Simulation summary

When Pb2TmSbO6 (C2/c) is calculated with the study of doping limits (r²SCAN, against HSE06's band edges), the n-type Fermi-level pinning position below the conduction band edge is 1.22 eV and the p-type doping limit above the VBM is 0.90 eV.
When Ta3SI4Cl3 (P3m1) is calculated with the study of doping limits (r²SCAN+rVV10, against HSE06's band edges), the n-type Fermi-level pinning position below the conduction band edge is 0.33 eV and the p-type doping limit above the VBM is 0.20 eV.
We ran the study of doping limits (r²SCAN+rVV10, against HSE06's band edges) on TiS3 (P21/m) and found that its n-type Fermi-level pinning position below the conduction band edge is -0.94 eV, its p-type doping limit above the VBM is -0.74 eV and its doping limit (lesser of n-type and p-type) is -0.94 eV.
We ran the study of doping limits (r²SCAN, against HSE06's band edges) on Au5GeO4 (P21/c) and found that its n-type Fermi-level pinning position below the conduction band edge is 0.18 eV and its p-type doping limit above the VBM is -0.52 eV.
When CsTa(PO4)2 (C2/m) is calculated with the study of doping limits (r²SCAN, against HSE06's band edges), the n-type Fermi-level pinning position below the conduction band edge is 0.05 eV and the p-type doping limit above the VBM is 1.15 eV.
We ran the study of doping limits (r²SCAN, against HSE06's band edges) on Cu2MgGeSe4 (I-4) and found that its n-type Fermi-level pinning position below the conduction band edge is 0.53 eV, its p-type doping limit above the VBM is 0.24 eV and its doping limit (lesser of n-type and p-type) is 0.24 eV.
We ran the study of doping limits (r²SCAN, against HSE06's band edges) on Cu2GaAlS4 (I-4) and found that its n-type Fermi-level pinning position below the conduction band edge is 1.03 eV and its p-type doping limit above the VBM is -0.27 eV.
We ran the study of doping limits (r²SCAN+rVV10, against HSE06's band edges) on C6N16 (P63/m) and found that its n-type Fermi-level pinning position below the conduction band edge is 0.61 eV and its p-type doping limit above the VBM is 0.55 eV.
When ordered InSb0.125As0.875 (F-43m) is calculated with the study of doping limits (r²SCAN, against HSE06's band edges), the n-type Fermi-level pinning position below the conduction band edge is -1.35 eV, the p-type doping limit above the VBM is -0.48 eV and the doping limit (lesser of n-type and p-type) is -1.35 eV.
We ran the study of doping limits (r²SCAN+rVV10, against HSE06's band edges) on NaInSe2 (R-3m) and found that its n-type Fermi-level pinning position below the conduction band edge is -0.16 eV and its p-type doping limit above the VBM is 0.27 eV.
When Sr2MgP2 (Cmc21) is calculated with the study of doping limits (r²SCAN, against HSE06's band edges), the n-type Fermi-level pinning position below the conduction band edge is -0.20 eV.
When Cs2HgSnTe4 (I-42m) is calculated with the study of doping limits (r²SCAN+rVV10, against HSE06's band edges), the n-type Fermi-level pinning position below the conduction band edge is -0.28 eV.
When chalcopyrite CuAlTe2 is calculated with the study of doping limits (r²SCAN, against HSE06's band edges), the n-type Fermi-level pinning position below the conduction band edge is 1.30 eV and the p-type doping limit above the VBM is -0.31 eV.
When Al2S3 (Cc) is calculated with the study of doping limits (r²SCAN+rVV10, against HSE06's band edges), the n-type Fermi-level pinning position below the conduction band edge is -0.33 eV and the p-type doping limit above the VBM is 0.28 eV.
When CsZn4P3 (P4/mmm) is calculated with the study of doping limits (r²SCAN, against HSE06's band edges), the n-type Fermi-level pinning position below the conduction band edge is -0.23 eV and the p-type doping limit above the VBM is -0.31 eV.
When Mg8ZnN6 (P63/mcm) is calculated with the study of doping limits (r²SCAN, against HSE06's band edges), the n-type Fermi-level pinning position below the conduction band edge is -0.32 eV, the p-type doping limit above the VBM is 0.19 eV and the higher of the two doping limits, each measured into the gap from its band edge is 0.19 eV.
When CdAlBiTe (R3m) is calculated with the study of doping limits (r²SCAN, against HSE06's band edges), the n-type Fermi-level pinning position below the conduction band edge is -0.51 eV, the p-type doping limit above the VBM is 0.19 eV and the higher of the two doping limits, each measured into the gap from its band edge is 0.19 eV.
We ran the study of doping limits (r²SCAN, against HSE06's band edges) on YInS3 (P21/m) and found that its n-type Fermi-level pinning position below the conduction band edge is 0.12 eV and its p-type doping limit above the VBM is 1.14 eV.
When BeCdSn2P4 (I-4) is calculated with the study of doping limits (r²SCAN, against HSE06's band edges), the n-type Fermi-level pinning position below the conduction band edge is 0.145 eV and the p-type doping limit above the VBM is 0.22 eV.
When Cu2InAlS4 (I-4) is calculated with the study of doping limits (r²SCAN, against HSE06's band edges), the n-type Fermi-level pinning position below the conduction band edge is 0.477 eV and the p-type doping limit above the VBM is -0.09 eV.
When AgIn4GaSe8 (P-42m) is calculated with the study of doping limits (r²SCAN+rVV10, against HSE06's band edges), the n-type Fermi-level pinning position below the conduction band edge is 0.10 eV and the p-type doping limit above the VBM is 0.56 eV.
When Ba2MgMoO6 (Fm-3m) is calculated with the study of doping limits (r²SCAN+rVV10, against HSE06's band edges), the n-type Fermi-level pinning position below the conduction band edge is -0.78 eV and the p-type doping limit above the VBM is 1.04 eV.
We ran the study of doping limits (r²SCAN, against HSE06's band edges) on ordered In0.75Ga0.25N (P63mc) and found that its n-type Fermi-level pinning position below the conduction band edge is -2.53 eV, its p-type doping limit above the VBM is 0.23 eV and its higher of the two doping limits, each measured into the gap from its band edge is 0.23 eV.
When Ca2ZnO3 (Cmc21) is calculated with the study of doping limits (r²SCAN, against HSE06's band edges), the n-type Fermi-level pinning position below the conduction band edge is 0.24 eV.